{"compound": "Ti3Ta3Al2C4", "space_group": "P-3m1", "system": "neutral vacancy on the C sublattice (V_C) (site 1 of 2), 48-atom supercell", "method": "DFT-PBEsol", "D(E) averaged from about 0.4 eV below to about 0.4 eV above EF [states/eV per atom]": 0.375}
{"compound": "LuScPt2Bi2", "space_group": "R3m", "system": "substitutional Zn impurity at the Pt site (Zn_Pt) (next to 4 Bi, 3 Lu and 1 Sc), 1-in-8 replacement", "method": "DFT-r2SCAN", "remark": "doubtful", "D(E) averaged from about 0.4 eV below to about 0.4 eV above EF [states/eV per atom]": 0.287}
{"compound": "ordered Hf0.25Zr0.75C", "space_group": "Pm-3m", "method": "DFT-r2SCAN", "D(E) averaged from about 0.4 eV below to about 0.4 eV above EF [states/eV per atom]": 0.132, "G_VRH [GPa]": 177.8, "Hill Young's modulus EH [GPa]": 425.8, "ΔH_mix relative to HfC (Fm-3m) and ZrC (Fm-3m) [meV/atom]": 3.339}
{"compound": "Si3C", "space_group": "P-4m2", "method": "DFT-PBE", "D(E) averaged from about 0.4 eV below to about 0.4 eV above EF [states/eV per atom]": 0.130}
{"compound": "CuZn", "space_group": "R-3m", "method": "DFT-PBE", "D(E) averaged from about 0.4 eV below to about 0.4 eV above EF [states/eV per atom]": 0.269}
{"compound": "Li3Al2", "space_group": "R-3m", "method": "DFT (LDA)", "D(E) averaged from about 0.4 eV below to about 0.4 eV above EF [states/eV per atom]": 0.193}
{"compound": "ZrNbCN", "space_group": "P4/mmm", "method": "DFT-PBEsol", "D(E) averaged from about 0.4 eV below to about 0.4 eV above EF [states/eV per atom]": 0.361}
{"compound": "TaVTi2O8", "space_group": "Immm", "method": "DFT-PBE", "D(E) averaged from about 0.4 eV below to about 0.4 eV above EF [states/eV per atom]": 0.337, "spin polarisation in the vicinity of the Fermi level [%]": 83.97, "maximum local spin moment [μB]": 1.600, "ΔH_mix relative to TaTiO4 (Cmmm) and VTiO4 (Cmmm) [meV/atom]": -59.97}
{"compound": "PtFeCoNi5", "space_group": "Immm", "method": "revPBE", "D(E) averaged from about 0.4 eV below to about 0.4 eV above EF [states/eV per atom]": 1.090, "spin polarisation in the vicinity of the Fermi level [%]": -60.00, "maximum local spin moment [μB]": 2.957}
{"compound": "W14TaMo", "space_group": "I-42m", "method": "DFT-r2SCAN", "D(E) averaged from about 0.4 eV below to about 0.4 eV above EF [states/eV per atom]": 0.388, "ΔH_mix relative to W7Mo (P-4m2) and W7Ta (P-4m2) [meV/atom]": -6.102}
{"compound": "HfNb3N4", "space_group": "P-6m2", "method": "DFT-PBEsol", "D(E) averaged from about 0.4 eV below to about 0.4 eV above EF [states/eV per atom]": 0.242}
{"compound": "KNa", "space_group": "Pm-3m", "method": "DFT-PBEsol", "D(E) averaged from about 0.4 eV below to about 0.4 eV above EF [states/eV per atom]": 0.589, "G_VRH [GPa]": 2.20, "Hill Young's modulus EH [GPa]": 5.81, "Poisson's ratio νH in the Hill approximation": 0.319}
{"compound": "ordered SnSi1.5Ge0.5C2", "space_group": "Cm", "system": "neutral antisite Sn on the Si sublattice (Sn_Si) (next to 3 C), 30-atom supercell", "method": "DFT (LDA)", "D(E) averaged from about 0.4 eV below to about 0.4 eV above EF [states/eV per atom]": 0.117}
{"compound": "cuprostibite (Cu2Sb)", "method": "DFT-PBE", "D(E) averaged from about 0.4 eV below to about 0.4 eV above EF [states/eV per atom]": 0.314}
{"compound": "CaPd2P2", "space_group": "I4/mmm", "system": "neutral vacancy on the Ca sublattice (V_Ca), 25-atom supercell", "method": "DFT-PBEsol", "D(E) averaged from about 0.4 eV below to about 0.4 eV above EF [states/eV per atom]": 0.423}
{"compound": "CuO", "space_group": "P4_2/mmc", "system": "neutral Li at an interstitial site (Li_i), 32-atom supercell", "method": "DFT-PBEsol", "D(E) averaged from about 0.4 eV below to about 0.4 eV above EF [states/eV per atom]": 0.563}
{"compound": "Nb3W5Se8S8", "space_group": "P1", "method": "PBE+D3(BJ)", "remark": "doubtful", "D(E) averaged from about 0.4 eV below to about 0.4 eV above EF [states/eV per atom]": 0.378}
{"compound": "Ag", "space_group": "C2/m", "system": "neutral single vacancy (V_Ag) (site 2 of 2), 27-atom supercell", "method": "DFT-PBEsol", "D(E) averaged from about 0.4 eV below to about 0.4 eV above EF [states/eV per atom]": 0.251}
{"compound": "Pd2Si", "space_group": "P31m", "method": "DFT (LDA)", "D(E) averaged from about 0.4 eV below to about 0.4 eV above EF [states/eV per atom]": 0.216}
{"compound": "ordered Ta0.5Nb0.5N", "space_group": "P-6", "system": "substitutional B impurity at the N site (B_N), 1-in-18 replacement", "method": "DFT-PBEsol", "D(E) averaged from about 0.4 eV below to about 0.4 eV above EF [states/eV per atom]": 0.127}
{"compound": "alpha-CTa2", "space_group": "P-3m1", "method": "DFT-PBEsol", "D(E) averaged from about 0.4 eV below to about 0.4 eV above EF [states/eV per atom]": 0.289}
{"compound": "TiOsP", "space_group": "P31m", "system": "neutral vacancy on the Os sublattice (V_Os), 27-atom supercell", "method": "DFT-r2SCAN", "D(E) averaged from about 0.4 eV below to about 0.4 eV above EF [states/eV per atom]": 0.543}
{"compound": "Heusler Ni2MnSn", "space_group": "Fm-3m", "method": "DFT (LDA)", "D(E) averaged from about 0.4 eV below to about 0.4 eV above EF [states/eV per atom]": 0.673, "spin polarisation in the vicinity of the Fermi level [%]": -25.23, "maximum local spin moment [μB]": 3.254}
{"compound": "tetragonal ZrAl3", "system": "neutral vacancy on the Al sublattice (V_Al) (site 1 of 3), 40-atom supercell", "method": "DFT-r2SCAN", "D(E) averaged from about 0.4 eV below to about 0.4 eV above EF [states/eV per atom]": 0.301}